Task: estimate the GGA-PBEsol result for the (100) facet of orthorhombic In₅P₄As in Imm2 (t_film = 6.4 Å).
Answer: electron affinity χ 4.43 eV

Task: estimate the WC result for a two-dimensional (2D) nanosheet of aluminum chloride (AlCl₃).
Answer: electron affinity χ 2.66 eV